Calculated properties

compound, symmetry, case, method, remark, result
ordered Hf₀.₅Zr₀.₅O₂, No. 7, "Ta_Hf-V_Zr associate, polar orthorhombic phase, Hf and Zr in alternate (001) planes, charge -1, atom: Zr with 6 O at 2.00 to 2.27 Å, 3.8 Å from the defect", r2SCAN, -, Bader charge of Zr (ground state) 2.63 e; change in the Bader charge of Zr (from the perfect crystal) -0.04 e
"hydroxylated m-HfO₂(1̄11) with 2.3 terminal OH, 2.3 bridging OH and 2.3 H₂O per nm²", -, "Zr atom (in C6H18N3Zr; bonded to 3 N, and to 2 O of the surface) of the adsorbed product of the step O-H* + Zr(NMe2)4 → O-Zr(NMe2)3* + HNMe2, coverage 0.76 per nm²", r2SCAN on r2SCAN+rVV10 geometries, the product may have lower forms, "Bader charge of Zr (ground state) 2.46 e; Bader charge of Zr (with the core hole, counting its charge) 2.38 e; adsorbate's gain of Bader electrons with the core hole (which overstates the charge transfer) 0.31"
monoclinic zirconia, -, "Ge_Zr-Sc_Zr associate, charge -1", r2SCAN, -, Bader charge of Zr (one atom 4.0 Å from the defect's centre) 2.66 e; Bader charge of O (one atom 4.1 Å from the defect's centre) -1.36 e; Bader charge of Zr (one atom 4.3 Å from the defect's centre) 2.66 e
Zr interstitial in a-W₂C, -, "relaxed from the largest voids, mean over sites", r2SCAN, a learned potential made the glass, Bader charge of Zr (at rest) 1.59 e; Bader volume of Zr (at rest) 12.2 Å³; magnetic moment of Zr (at rest) 0 μB; distance from Zr to its nearest atom (at rest) 2.21 Å